First-principles data

wurtzite GaN in P63mc, Ag on Ga's site, charge -1, spin 1/2, about C3v symmetry, nucleus: Ga with 4 N at 1.92 to 1.96 Å, 1.92 Å from the atom with the most spin, mean of 3 alike / PBEsol on HSE06 geometries / C_Q(⁶⁹Ga): 8.78 MHz / spin-up minus spin-down electron count in the atom's Voronoi cell: 0.001 electrons
beta-Ga2O3, vacancy-Li pair (V_O–Li_Ga), charge +1, spin 1/2, on the Ga site with 4 O at a mean 1.84 Å and the O site with 3 Ga at a mean 1.91 Å, about C1 symmetry, nucleus: Ga with 6 O at 1.92 to 2.07 Å, 2.03 Å from the atom with the most spin / hybrid DFT (HSE06) / C_Q(⁶⁹Ga): -10.8 MHz / quadrupole asymmetry parameter: 0.87 / spin-up minus spin-down electron count in the atom's Voronoi cell: -0.006 electrons / s-orbital spin population in the atom's PAW sphere: -0.003 electrons / net p-electron spin within the atom's projector augmented-wave sphere: -0.006 electrons